First-principles data

formula & symmetry & case & functional & remark & result \\
\hline
HfTi$_{3}$Si$_{2}$ & No. 42 & (110) surface plane & r²SCAN & - & surface energy 2.34 J/m² \\
V$_{3}$Cr$_{3}$Ge$_{2}$ & No. 155 & spin polarization neglected & r²SCAN & - & shear modulus 132 GPa; Young's modulus 331 GPa \\
NaBa16Cu31O32 & C2/m & (201) surface & r²SCAN & may be polar & surface energy 0.72 J/m² \\
NiRhAs & P4mm & - & r²SCAN & the magnetic order is undecided & largest atomic moment 0.90 μB; magnetisation 0.07 T; size of the spin polarisation at Fermi level 33 %; lead of parallel spins over the best other order 1 meV per magnetic atom \\